{"compound": "amorphous InGaZnO4", "system": "O atom (of a hydroxyl; neighbours Zn at 2.00 Å (which has 4 O), Zn at 2.03 Å (4 O), Zn at 2.04 Å (4 O); H at 0.978 Å; 0.98 Å from the defect) at interstitial H (charge +1; as a hydroxyl; nearest metals Zn at 2.3 Å, Zn at 2.6 Å, Zn at 2.6 Å, Zn at 2.7 Å and Ga at 2.8 Å), 1 eV broadening, energy scale calibrated to ZnO's measured peak", "method": "r2SCAN with a full core hole", "remark": "not checked against measurements; a learned potential made the glass", "O K-edge absorption intensity at the top of peak 1 of 2 (as a cross section) [Mb]": 1.53, "oxygen K-edge photoabsorption cross section at peak 2 of 2 [Mb]": 0.38}
{"compound": "dried a-SiO2 slab with a free OH coverage of 1.4 nm⁻² and strained Si exposed at the surface", "system": "C atom (in CF2; bonded to 2 F, and to O and Si of the surface) of reacted CF2 (inserted into a surface Si-O bond), surface coverage 0.69 nm⁻²", "method": "PBEsol ΔSCF on r2SCAN+rVV10 geometries", "remark": "its lab check passed, but had no case like this; one small patch, and a learned potential made the glass; the surface is metastable, as it has a lower form; other products may be lower", "BE(C 1s) relative to E_vac of the surface prior to adsorption (single-line experimental calibration) [eV]": 296.36}